crystal & space group & case & method & remark & result \\
\hline
oxidative addition reaction RhH(CO)$_3$ + Si$_2$H$_6$ → RhH(SiH$_3$)$_2$(CO)$_3$ in the gas phase & - & - & ωB97X-D3(BJ) & - & charge on the rhodium centre in the product by Hirshfeld partitioning 0.15 e \\
a free-standing (100) film of 6 cation layers cut from α-PbO2-type (Pbcn) GeO2 & - & indexed on a 4.3 × 5.3 × 4.8 Å cell, with 1 H2O taken up on each face per 25 Å² cell & one-shot HSE06 on r2SCAN+rVV10 orbitals and geometries & the same calculation in r2SCAN+rVV10 missed its lab check & surface energy γ (mean of both faces, relative to the crystal and free H2O at 0 K) 0.46 J m⁻²; total-energy change on adsorption per H$_2$O added to the pristine slab (negative if stabilizing) -1.877 eV \\
Mo$_2$N & I4$_1$/amd & Mg hopping between interstitial positions & RPBE on r2SCAN geometries & not checked against measurements; the host's order may not be its lowest; the perfect host can distort, which makes this less sure; a lower path may be missing & activation energy for migration in three dimensions 0.66 eV; solution energy at the highest saddle point, relative to bulk Mg 6.09 eV \\
a-InGaO (In:Ga = 1:5) & - & O atom (bonded to 3 Ga; 3.79 Å from the defect) at interstitial H (charge -1; as H on metal; nearest metals Ga at 1.5 Å, Ga at 2.7 Å, Ga at 2.9 Å, In at 3.2 Å and Ga at 3.3 Å) & DFT (r2SCAN) & not checked against measurements; a learned potential made the glass; usually not the lowest form at this charge; includes a lasting rearrangement of the glass; without the cell's charged background, about 0.2 eV higher per unit of positive charge; with the core hole its sign may differ & initial-state contribution to the O 1s binding energy shift from the average over O atoms in the defect-free film 0.78 eV; O 1s binding energy shift in the initial-state approximation, relative to the same atom without the defect 0.07 eV \\
a-GaZnO (Ga:Zn = 2:1) & - & Zn atom (with a share of the trapped electrons; neighbours O at 2.01, 2.10 and 2.11 Å; nearest metal Ga at 2.40 Å; 1.58 Å from the defect) at an O vacancy with one H 2.5 Å away (charge -1; as H on metal; the missing O was bonded to 2 Ga and 2 Zn; the metals nearest to the vacant site are Zn at 1.6 Å, Ga at 2.1 Å, Ga at 2.2 Å, Zn at 2.4 Å and Ga at 3.6 Å) & DFT (r2SCAN) & such values missed their lab check; a learned potential made the glass; metals trap two of the electrons & ⁶⁷Zn quadrupolar coupling constant C_Q 23.8 MHz; electric-field-gradient (EFG) asymmetry η 0.45 \\
gas-phase dissociative ionization e⁻ + SnMe3(iPr) → SnMe2(iPr)⁺ + CH3 + 2 e⁻ & - & - & CCSD(T)//ωB97X-D3(BJ) & not checked against measurements & E$_{th}$ (thermochemical, 0 K) 9.25 eV \\
HfO2 & Pca21 & Lu on Hf's site, charge +1, spin 1, about C1 symmetry, nucleus: O with 2 Hf at 2.12 to 2.16 Å, 1 Lu at 2.35 Å and 1 O at 2.36 Å, with the most spin & hybrid DFT (HSE06) & a lower, rearranged state exists; the electron may be partly the host's own & principal component of A(¹⁷O) with the smallest absolute value 24.0 MHz; ¹⁷O principal hyperfine coupling constant (middle by magnitude) 24.8 MHz; ¹⁷O A-tensor eigenvalue of largest magnitude -125 MHz; core spin-polarisation contribution to A$_{iso}$(¹⁷O) 42.7 MHz \\
Ge(100)-(2×1), with one Cl on each dimer atom, after adsorbing 12.5 O per nm² & - & removal of one surface atom as GeCl(g), 1.28 nm² cell & HSE06//r2SCAN+rVV10 & not checked against measurements; a rebuilt layer, which a real surface needn't reach; an upper bound & ΔE$_{rem}$ (minimum over sites found, any ligands supplied by the surface) 3.89 eV \\